First-principles data

Compound, Symmetry, System, Theory, Remark, Result
isolated hafnium adatom on an unsupported 2H-MoS₂ monolayer, -, -, hybrid DFT (HSE06), a further charge may be stable, most positive stable charge state 2 e; lowest stable charge state 0.00 e
2H-WSe2, P63/mmc, Be on W's site, DD-RSH-CAM, a further charge may be stable, highest stable charge state 0.00 e
zinc-blende GaAs, -, Ti interstitial (Tiᵢ), r2SCAN with HSE06 band edges, a lower state may be missing; a further charge may be stable, highest stable charge state 2 e; minimum stable charge state 0.00 e
rhombohedral Bi₂Te₃, #166, C-on-Bi substitution (C_Bi), hybrid DFT (HSE06), a charge may not be stable; this method missed its lab check, highest stable charge state 3 e
ZrSiO₄, #141, As-on-Si substitution (As_Si), r2SCAN with HSE06 band edges, this method missed its lab check, highest stable charge state 1 e; minimum stable charge state -1 e
orthorhombic Sb2Se3, Pnma, "Si on Sb's site, on the 4c site with 5 Se neighbours at a mean 2.84 Å", r2SCAN+rVV10 with HSE06 band edges, a lower state may be missing; this method missed its lab check, highest stable charge state 1 e
ZnInGaO₄, #160, Na-on-In substitution (Na_In), DD-RSH-CAM, a further charge may be stable, highest stable charge state 0.00 e; minimum stable charge state -2 e
ferroelectric LiNbO₃, -, Sn-on-Li substitution (Sn_Li), r2SCAN with HSE06 band edges, a further charge may be stable, highest stable charge state 3 e; minimum stable charge state 1 e
baddeleyite (ZrO₂), -, Si interstitial (Siᵢ), hybrid DFT (HSE06), a further charge may be stable; a lower state may be missing; this method missed its lab check, highest stable charge state 4 e; minimum stable charge state 0.00 e
zinc-blende InP, -, Ag interstitial (Agᵢ), DD-RSH-CAM, a lower state may be missing; this method missed its lab check, highest stable charge state 1 e; minimum stable charge state 0.00 e
zinc-blende AlP, F-43m, interstitial Fe, DD-RSH-CAM, a lower state may be missing; a further charge may be stable; this method missed its lab check, highest stable charge state 2 e; minimum stable charge state 0.00 e
CuAu-ordered GaAlAs₂, #115, "N interstitial (Nᵢ), alloy with an ordered atomic arrangement", DD-RSH-CAM, a lower state may be missing; this method missed its lab check, highest stable charge state 1 e; minimum stable charge state -1 e
zinc-blende ZnSe, -, Cl interstitial (Clᵢ), hybrid DFT (HSE06), a lower state may be missing; this method missed its lab check, highest stable charge state 1 e; minimum stable charge state -1 e
4H-SiC, #186, "Co-on-Si substitution (Co_Si), Wyckoff 2b site, 4-fold coordinated by C, mean neighbour distance 1.89 Å", hybrid DFT (HSE06), this method missed its lab check, highest stable charge state 1 e; minimum stable charge state -2 e
wurtzite GaN, #186, F interstitial (Fᵢ), hybrid DFT (HSE06), a lower state may be missing; a further charge may be stable; this method missed its lab check, highest stable charge state 1 e; minimum stable charge state -1 e
ScAl₇N₈, #8, "H interstitial (Hᵢ), alloy with an ordered atomic arrangement", r2SCAN with HSE06 band edges, a lower state may be missing, highest stable charge state 1 e; minimum stable charge state -1 e